{"formula": "HgCd3S3Se", "sg": "#156", "xc": "r2SCAN", "softest optical mode frequency at q = 0 (negative if unstable) [cm⁻¹]": 24.64, "κL (⊥ c, 300 K) [W/(m·K)]": 2.773}
{"formula": "ZnLiPO4", "sg": "#82", "xc": "PBEsol", "softest optical mode frequency at q = 0 (negative if unstable) [cm⁻¹]": 167.8, "mean high-frequency relative permittivity": 2.734, "average lattice thermal conductivity at 300 K [W/(m·K)]": 10.11, "κL (⊥ c, 300 K) [W/(m·K)]": 9.332, "c-axis lattice thermal conductivity at 300 K [W/(m·K)]": 11.67, "direction-averaged lattice contribution to the thermal conductivity at 300 K with every element isotopically pure [W/(m·K)]": 10.33}
{"formula": "Ta2Li2SeS3", "sg": "#156", "case": "uniaxial [1-100] strain of -0.75%", "xc": "r2SCAN", "softest optical mode frequency at q = 0 (negative if unstable) [cm⁻¹]": 44.28, "mean high-frequency relative permittivity": 11.13, "zero-frequency electronic refractive index (directional average)": 3.336}
{"formula": "CdY3C", "sg": "Pm-3m", "xc": "PBEsol", "softest optical mode frequency at q = 0 (negative if unstable) [cm⁻¹]": 85.48}
{"formula": "Pt2AgGa2", "sg": "P-3m1", "case": "on the lattice of Pt2ZnGa2", "xc": "PBEsol", "softest optical mode frequency at q = 0 (negative if unstable) [cm⁻¹]": 84.42}
{"formula": "ZnIrLa", "sg": "#187", "xc": "HSE06", "softest optical mode frequency at q = 0 (negative if unstable) [cm⁻¹]": 61.71}
{"formula": "CaSr2BaTe4", "sg": "#10", "case": "-0.5% isotropic strain within the (100) plane", "xc": "PBEsol", "softest optical mode frequency at q = 0 (negative if unstable) [cm⁻¹]": 45.39, "mean high-frequency relative permittivity": 6.450, "zero-frequency electronic refractive index (directional average)": 2.540}
{"formula": "Ga2BN2Sb", "sg": "#8", "xc": "r2SCAN", "softest optical mode frequency at q = 0 (negative if unstable) [cm⁻¹]": 12.45}
{"formula": "Al2Se2Te", "sg": "#109", "case": "pressurized to 8 GPa", "xc": "r2SCAN", "softest optical mode frequency at q = 0 (negative if unstable) [cm⁻¹]": 44.05, "average lattice thermal conductivity at 300 K [W/(m·K)]": 4.459, "κL (⊥ c, 300 K) [W/(m·K)]": 4.430, "c-axis lattice thermal conductivity at 300 K [W/(m·K)]": 4.515, "direction-averaged lattice contribution to the thermal conductivity at 300 K with every element isotopically pure [W/(m·K)]": 4.565}
{"formula": "BiAg3Se4", "sg": "#215", "xc": "AM05", "softest optical mode frequency at q = 0 (negative if unstable) [cm⁻¹]": 23.47}
{"formula": "GaInLi2Se4", "sg": "#82", "xc": "r2SCAN", "softest optical mode frequency at q = 0 (negative if unstable) [cm⁻¹]": 69.71}
{"formula": "Nb2NiSi2", "sg": "Immm", "xc": "r2SCAN", "softest optical mode frequency at q = 0 (negative if unstable) [cm⁻¹]": 123.7}
{"formula": "CoGaS", "sg": "Pmn21", "xc": "PBEsol", "softest optical mode frequency at q = 0 (negative if unstable) [cm⁻¹]": 78.82}
{"formula": "SiCl3", "sg": "R-3", "case": "at 4 GPa", "xc": "optPBE-vdW", "softest optical mode frequency at q = 0 (negative if unstable) [cm⁻¹]": 54.93}
{"formula": "AgCa4", "sg": "#87", "xc": "PBEsol", "softest optical mode frequency at q = 0 (negative if unstable) [cm⁻¹]": 74.77}
{"formula": "CrB-type YSi", "case": "+3% isotropic strain within the (100) plane", "xc": "HSE06", "softest optical mode frequency at q = 0 (negative if unstable) [cm⁻¹]": 150.0}